According to DFT-PBE, ordered Si$_{0.5}$Sn$_{0.5}$ (R3m) (remark: doubtful: the gap is so narrow that the bands may be inverted) has a hole eff. mass (directional harmonic avg.) of 0.066 m0.
At the DFT-PBEsol level, Sc3Al2N5 (C2/m) (+3% biaxial strain in the (100) plane, other dimensions held) shows a hole eff. mass (directional harmonic avg.) of 0.437 m0, a strain energy of 28.38 meV atom⁻¹ and a half-trace of the in-plane stress tensor (compression negative) of 14.25 GPa.
At the DFT-PBEsol level, ScAl$_{5}$WO$_{12}$ (P1) (remark: doubtful) shows a hole eff. mass (directional harmonic avg.) of 1.411 m0.
According to DFT-PBEsol, Li$_{2}$TaNbO$_{6}$ (R$\bar{3}$) (+2% biaxial strain in the (0001) plane) (remark: doubtful) has a hole eff. mass (directional harmonic avg.) of 1.814 m0.